Task: estimate the PBEsol result for BiAgEu (P63/mmc) (+3% equibiaxial strain in (0001)).
Answer: strain normal to the (0001) plane -4.182 %

Task: estimate the LDA result for cadmium chloride (CdCl2) (R-3m) (-1.5% equibiaxial strain in (0001)).
Answer: lowest optical phonon at the zone centre (negative if imaginary) 135.9 cm⁻¹

Task: estimate the PBE result for SnNiIn2 (P3m1) (under 4 GPa pressure).
Answer: density of states within about 0.2 eV of the Fermi level 0.514 states/eV per atom

Q: What does HSE06 give for a free-standing 2D crystal of MoWO6 (remark: doubtful)?
A: The electron affinity is 8.0 eV.

Q: What does PBEsol give for Gd2Au2GaP (P-6m2) (at 2 GPa)?
A: The density of states at the Fermi level is 0.602 states/eV per atom, the spin polarisation near the Fermi level is 19.05 % and the largest spin moment on one atom is 6.967 μB.

Q: What does r2SCAN give for tetragonal zinc fluoride (+2.25% shear deformation between [001] and [100])?
A: The energy relative to the unstrained cell is 0.687 meV/atom and the shear stress is 0.850 GPa.

Q: What does r2SCAN give for HfGe2TiO8 (Cmmm) (constrained to the HfZr2TiO8 lattice)?
A: The calculated band gap is 1.0 eV.

Q: What does MACE-MPA-0 (machine-learned potential) give for Ti3Cr2N5 (C2/m)?
A: The lowest optical phonon at the zone centre (negative if imaginary) is 125.7 cm⁻¹.